DFT results

Within PBEsol, Mn$_{2}$ThSi$_{2}$ (I4/mmm) (magnetic moments in a 120° spiral) is found to have a net moment of 0.00 μB/atom. Within PBEsol, Pt$_{4}$Co$_{2}$Cu$_{2}$Fe (Cm) is found to have a net moment of 0.89 μB/atom. Within BEEF-vdW, MoMn2Ga (Fm-3m) (remark: doubtful) is found to have a net moment of 1.21 μB/atom. Ag$_{2}$Co$_{5}$Ir (Amm2) (-0.5% [001] uniaxial strain) was studied in PBEsol, where its net moment equals 1.21 μB/atom. Mn$_{2}$NbTe$_{6}$ (C2/m) was studied in rVV10, where its net moment equals 0.45 μB/atom. Fe2Pt3Ni7 (C2/m) was studied in PBEsol, where its net moment equals 0.95 μB/atom. TiRbBr$_{3}$ (P6$_{3}$/mmc) was studied in LDA, where its net moment equals 0.25 μB/atom. VFeIr2 (Pmmm) was studied in PBEsol+SOC, where its net moment equals 0.62 μB/atom. MoCrSi$_{2}$C$_{4}$ (P3m1) (lattice parameters set to NbMoSi$_{2}$C$_{4}$ values) was studied in MS-PBEl, where its net moment equals 0.21 μB/atom. Within r2SCAN+rVV10, Fe2Ga2O5 (P-3m1) is found to have a net moment of 0.91 μB/atom. Within r2SCAN, NiRuF6 (P312) (-1% uniaxial strain along [1-100]) is found to have a net moment of 0.50 μB/atom. Al$_{4}$IrCo$_{5}$WTi (Pmmm) was studied in optPBE-vdW, where its net moment equals 0.25 μB/atom. CoFeVTi (F$\bar{4}$3m) was studied in TPSS, where its net moment equals 0.45 μB/atom. Within PBEsol, Ta3Nb2CrC6 (P3m1) (-3% uniaxial strain along [1-100]) is found to have a net moment of 0.13 μB/atom. VMnIrRh (Pmmm) (+1.5% biaxial strain in the (001) plane) was studied in PBEsol (remark: doubtful), where its net moment equals 0.40 μB/atom. LuFeSi (Cmcm) was studied in PBEsol, where its net moment equals 0.26 μB/atom. Fe$_{3}$W$_{2}$P (P6$_{3}$/mmc) was studied in r2SCAN, where its net moment equals 1.24 μB/atom. Co$_{6}$BGa$_{2}$ (P$\bar{6}$2m) (FM spin arrangement) was studied in AM05, where its net moment equals 0.68 μB/atom. Within PBEsol, ScMn2P2 (I4/mmm) is found to have a net moment of 0.26 μB/atom. Within M06-SX, CrAg$_{2}$S$_{2}$F (P$\bar{3}$m1) (all spins aligned parallel) is found to have a net moment of 0.50 μB/atom. Within PBEsol+SOC, CuRu$_{9}$Fe$_{2}$ (P4/mmm) is found to have a net moment of 0.07 μB/atom. Rb2MnI6 (Fm-3m) (on the lattice of K2MnI6) was studied in optB86b-vdW, where its net moment equals 0.35 μB/atom. VHf$_{2}$S$_{6}$ (R$\bar{3}$) ((0001) biaxial strain, ε = -1.5%) was studied in rev-vdW-DF2, where its net moment equals 0.11 μB/atom. Within PBEsol, Ga$_{6}$Ni$_{2}$Co$_{3}$Rh (I4/mmm) (lattice parameters set to RhCo$_{3}$Ni$_{2}$Al$_{6}$ values) (remark: doubtful) is found to have a net moment of 0.10 μB/atom.